Compound & System & Functional & Remark & ΔE$_{removal}$ at the most favorable site found, with any ligands drawn from the surface [eV] \\
\hline
Si$_{0.5}$Ge$_{0.5}$(100)(2×1) with one H on each dimer atom and 3.3 HCl per nm² adsorbed onto it & removal of one surface atom as GeH2(g), 1.23 nm² cell & r²SCAN+rVV10 & not checked against measurements; a rebuilt layer, which a real surface needn't reach; an upper bound; one random arrangement of the alloy & 2.96 \\
silicon (111) surface, initially bare with a (2×2) adatom and rest-atom structure, with 7.8 × 10¹⁴ H atoms/cm² adsorbed & removal of one surface atom as SiH(g), 1.53 nm² cell & rev-vdW-DF2//r²SCAN+rVV10 & not checked against measurements; a rebuilt layer, which a real surface needn't reach; an upper bound & 5.38 \\
initially bare Al(110), after adsorbing 1.1 Cl per nm² & removal of one surface atom as AlCl(g), 0.90 nm² cell & rev-vdW-DF2//r²SCAN+rVV10 & not checked against measurements; an upper bound & 2.03 \\
initially bare Mo(110), after adsorbing 28.6 F per nm² & removal of one surface atom as MoF6(g), 0.84 nm² cell & r²SCAN+rVV10 & not checked against measurements; a rebuilt layer, which a real surface needn't reach; an upper bound & 2.70 \\
hydroxylated anatase TiO2(001), with 4.7 terminal OH per nm², after replacing 3.1 OH per nm² by F & removal of one surface atom as TiF4(g), 1.28 nm² cell & rev-vdW-DF2//r²SCAN+rVV10 & not checked against measurements; a rebuilt layer, which a real surface needn't reach; an upper bound & 5.53 \\
initially bare m-HfO$_{2}$(-111) after substitution of 3.1 O/nm² by 2 F per O removed & removal of one surface atom as HfF4(g), 1.31 nm² cell & r²SCAN+rVV10 & not checked against measurements; an upper bound & 7.02 \\
F-covered Cu(111) at a coverage of 9.1 F atoms/nm², starting from the clean surface & removal of one surface atom as CuF2(g), 0.66 nm² cell & r²SCAN+rVV10 & not checked against measurements; an upper bound & 3.92 \\
AlN(10-10), with one OH on each top Al and one H on each top N, after adsorbing 6.5 HCl per nm² & removal of one surface atom as NH3(g), 0.93 nm² cell & HSE06//r²SCAN+rVV10 & not checked against measurements; a rebuilt layer, which a real surface needn't reach; an upper bound; the starting surface has a lower form & 1.63 \\